Computed values

Calculations on an O atom (bonded to 1 In and 2 Ga; to 2 In and 2 Ga without the defect; 3.12 Å from the defect) at an O vacancy (charge +2; the missing O was bonded to 1 In, 1 Ga and 1 Zn; nearest metals Zn at 2.4 Å, Ga at 2.8 Å, In at 2.9 Å, Ga at 3.1 Å and Ga at 3.2 Å) in a-InGaZnO (In:Ga:Zn = 1:2:1) with HSE06 on r2SCAN geometries (remark: such values missed their lab check; a learned potential made the glass; the sign means little, as η is near 1) yield a NQCC C_Q for ¹⁷O of -2.96 MHz.